A neutral Al-site vacancy (VAl) in L12 scandium trialuminide (Sc-rich environment, 32 atoms per supercell) was studied in rev-vdW-DF2 (remark: doubtful: it includes the strain energy of another functional's geometry), where its E_form equals 0.8 eV. Within SevenNet-l3i5 (machine-learned potential), a neutral Ru vacancy in RuCuZn2 (space group C2/m) (36-atom cell, from the pure elements) is found to have an E_form of 1.1 eV. A neutral Al-site vacancy (VAl) in Ti-Zn-Al compound Ti2ZnAl (space group P4/mmm) (32-atom simulation cell, with respect to the elemental phases) was studied in SevenNet-l3i5 (machine-learned potential), where its E_form equals 2.6 eV. A neutral O interstitial in Zr2O (space group P-31m) (27-atom cell, Zr-rich) was studied in PET-OMat-S (machine-learned potential), where its E_form equals 0.9 eV. Within DFT-PBEsol, a neutral Fe-on-Pt antisite (FePt) in Fe-Pt compound Fe3Pt (space group Pm-3n) (Fe-rich environment, 32 atoms per supercell) is found to have an E_form of 0.3 eV. A neutral Se-site vacancy (VSe) (site 2 of 9) in Hf4 S1 Se9 Ta1 (space group P1) (30-atom simulation cell, with respect to the elemental phases) was studied in DFT (LDA) (remark: doubtful: it includes the strain energy of another functional's geometry), where its E_form equals 3.2 eV. Within DFT (LDA), a neutral Ge-site vacancy (VGe) in Ag1 Ge1 Mg2 Te4 (space group I-42m) (32-atom simulation cell, with respect to the elemental phases) (remark: doubtful: it includes the strain energy of another functional's geometry) is found to have an E_form of 0.8 eV. Within DFT-r2SCAN, a neutral Cd-site vacancy (VCd) (site 2 of 4) in Cd4 S5 Se1 Zn2 (space group P3m1) (36-atom simulation cell, with respect to the elemental phases) is found to have an E_form of 4.2 eV. Within PET-OMat-S (machine-learned potential), a neutral Br vacancy in Cs2Rb2OBr2 (space group I4/mmm) (35-atom cell, from the pure elements) is found to have an E_form of 4.0 eV. Within AM05, a neutral Al-site vacancy (VAl) (next to 2 As and 2 Sb) in ordered In0.5Al0.5As0.375Sb0.625 (space group Fmm2) (32-atom simulation cell, with respect to the elemental phases) (remark: doubtful: it includes the strain energy of another functional's geometry) is found to have an E_form of 2.6 eV. Within PET-OMat-S (machine-learned potential), a neutral He interstitial in La2Ir4InAs3 (space group P-4m2) (30-atom cell, from the pure elements) is found to have an E_form of 1.5 eV. Within SCAN, a neutral O vacancy in Y3AlO (space group Pm-3m) (40-atom cell, from the pure elements) (remark: doubtful: it includes the strain energy of another functional's geometry) is found to have an E_form of 7.1 eV.